{"formula": "tetragonal Li3CuAg4", "sg": "I4/mmm, No. 139", "case": "(100)-oriented surface", "xc": "the study of adsorption in HSE06 (starting from r2SCAN's structures)", "adsorption energy E_ads of COOH calculated with the HSE06 hybrid functional [eV]": -0.98, "HSE06 adsorption energy difference (COOH minus HCOO) [eV]": 1.443, "adsorption energy E_ads of HCOO calculated with the HSE06 hybrid functional [eV]": -2.42}
{"formula": "tetragonal CaCu6Ge2", "sg": "P4/mmm, No. 123", "case": "(001)-oriented surface", "xc": "the study of adsorption in HSE06 (starting from r2SCAN's structures)", "adsorption energy E_ads of COOH calculated with the HSE06 hybrid functional [eV]": -1.40, "HSE06 adsorption energy difference (COOH minus HCOO) [eV]": 1.844, "adsorption energy E_ads of HCOO calculated with the HSE06 hybrid functional [eV]": -3.25}
{"formula": "tetragonal DyNi2P2", "sg": "I4/mmm, No. 139", "case": "(103)-oriented surface", "xc": "the study of adsorption in HSE06 (starting from r2SCAN's structures)", "adsorption energy E_ads of COOH calculated with the HSE06 hybrid functional [eV]": -1.24, "HSE06 adsorption energy difference (COOH minus HCOO) [eV]": 1.238, "adsorption energy E_ads of HCOO calculated with the HSE06 hybrid functional [eV]": -2.48}
{"formula": "cubic Ni7Zn6Ge2", "sg": "Fd-3m, No. 227", "case": "(110)-oriented surface", "xc": "the study of adsorption in HSE06 (starting from r2SCAN's structures)", "adsorption energy E_ads of COOH calculated with the HSE06 hybrid functional [eV]": -1.20, "HSE06 adsorption energy difference (COOH minus HCOO) [eV]": 0.433, "adsorption energy E_ads of HCOO calculated with the HSE06 hybrid functional [eV]": -1.64}
{"formula": "hexagonal LiAg3Au3", "sg": "P6_3/m, No. 176", "case": "(0001)-oriented surface", "xc": "the study of adsorption in HSE06 (starting from r2SCAN's structures)", "adsorption energy E_ads of COOH calculated with the HSE06 hybrid functional [eV]": -0.44, "HSE06 adsorption energy difference (COOH minus HCOO) [eV]": 0.651, "adsorption energy E_ads of HCOO calculated with the HSE06 hybrid functional [eV]": -1.09}
{"formula": "orthorhombic Ba3AgSn3", "sg": "Imm2, No. 44", "case": "(001)-oriented surface", "xc": "the study of adsorption in HSE06 (starting from r2SCAN+rVV10's structures)", "adsorption energy E_ads of COOH calculated with the HSE06 hybrid functional [eV]": -1.26}
{"formula": "orthorhombic Cu6InGe", "sg": "Pmm2, No. 25", "case": "(001)-oriented surface", "xc": "the study of adsorption in HSE06 (starting from r2SCAN's structures)", "remark": "on one of two sides that nearly tie", "adsorption energy E_ads of COOH calculated with the HSE06 hybrid functional [eV]": -0.32, "HSE06 adsorption energy difference (COOH minus HCOO) [eV]": 0.771, "adsorption energy E_ads of HCOO calculated with the HSE06 hybrid functional [eV]": -1.09}
{"formula": "tetragonal LaZn11", "sg": "I4_1/amd, No. 141", "case": "(210)-oriented surface", "xc": "the study of adsorption in HSE06 (starting from r2SCAN's structures)", "adsorption energy E_ads of COOH calculated with the HSE06 hybrid functional [eV]": -1.36, "HSE06 adsorption energy difference (COOH minus HCOO) [eV]": 1.070, "adsorption energy E_ads of HCOO calculated with the HSE06 hybrid functional [eV]": -2.43}